Simulation summary

ωB97M-V//r²SCAN+rVV10 predicts that the reaction O-H* + GaMe3 → O-GaMe2* + CH4 (first ligand exchange) on α-cristobalite SiO2(101) with 4.9 single silanols per nm² (1.63 nm² cell) (remark: not checked against measurements) has an adsorption energy before reaction (negative if bound) of -0.79 eV, a reaction energy (from the separated reactants to the separated products) of -1.41 eV, a reaction energy (from the separated reactants to the separated products, at the best site found) of -1.75 eV, a reaction energy (from the separated reactants to the adsorbed products, before desorption) of -1.63 eV and a desorption energy of the gaseous product of 0.22 eV.
HSE06-D3(BJ)//r²SCAN+rVV10 with a ωB97M-V cluster correction gives the reaction SnCl4(g) + H* → SnCl3* + HCl(g) (exchange with a surface group; the two bonds swap partners) at a surface Si atom on hydrogen-terminated Si(111) surface (simulation box cross-sectional area: 1.15 nm2) (remark: not checked against measurements) an adsorption energy before reaction (negative if bound) of -0.44 eV.